When Al grain boundary diffusion along the Σ9 (221)[1-10] symmetric tilt boundary in fcc Rh is calculated with GGA-PBEsol (remark: the same calculation in r2SCAN missed its lab check), the E_m(Al_Rh–V_Rh) along [1-10] is 0.94 eV, the E_m(Al_Rh–V_Rh) along [11-4] is 1.03 eV, the diffusion barrier of the Al interstitial or interstitialcy along [1-10] is 0.77 eV and the diffusion barrier of the Al interstitial or interstitialcy along [11-4] is 2.23 eV.